First-principles data

HSE06 on r²SCAN+rVV10 geometries gives a free-standing (110) film of 4 cation layers cut from tetragonal (P42/nmc) HfO2 (indexed on a 3.6 × 3.6 × 5.2 Å cell, with 2 × (O replaced by 2 F) on each face per 26 Å² cell) (remark: not checked against measurements; the film left that phase as it relaxed, and what it became depends on the search; the k-mesh can miss a band edge) an ionisation energy (mean of both faces) of 8.50 eV, an electron affinity (mean of both faces) of 2.59 eV and a calculated band gap (counting any surface states) of 5.9 eV.
r²SCAN+rVV10 predicts that a freestanding (011)-oriented Hf0.5Zr0.5O2 thin film 8 cation layers thick, cut from the ferroelectric orthorhombic Pca2_1 phase (polar axis c, Hf and Zr in alternate planes, with 1 NH3 taken up on each face per 37 Å² cell) (remark: the same calculation in HSE06 missed its lab check; it may have no barrier to the lower form; sensitive to the arrangement of H; only metastable; the k-mesh can miss a band edge) has an ionisation energy (from the bulk band edge, polarization's positive face) of 5.54 eV and an ionisation energy (from the bulk band edge, polarization's negative face) of 7.62 eV.
one-shot HSE06 on r²SCAN+rVV10 orbitals and geometries predicts that a vacuum-separated ZrO2 (001) slab containing 6 cation layers and constructed from the monoclinic structure (space group P21/c) (with 2 × (O added as a peroxide) on each face per 27 Å² cell) (remark: this method missed its lab check; the k-mesh can miss a band edge) has an ionisation energy (from the bulk band edge, mean of both faces) of 9.54 eV.